First-principles data

| Crystal | Symmetry | Case | Method | Remark | Result |
|---|---|---|---|---|---|
| Pt$_5$Ta$_3$W$_2$ | P4/mmm | -2.25% (001) biaxial strain | PBE+rVV10L | - | DOS near E$_F$ (about ±0.2 eV) 0.692 states/eV per atom; strain energy 24.00 meV per atom; average in-plane normal stress (+ tensile, − compressive) -10.80 GPa |
| Bi$_2$GeTe$_4$ | - | two-dimensional (2D) nanosheet, ε$_{biax}$ = +1.6% in plane | LDA | doubtful | electron affinity (EA) 5.30 eV |
| GaN$_5$Sc$_4$ | C2/m | - | PET-OMat-S (machine-learned potential) | - | volume 11.2 Å^3/atom |
| CoCuSi$_2$ | Pmn2$_1$ | -1.5% (100) biaxial strain | PBE | - | volume 12.4 Å^3/atom |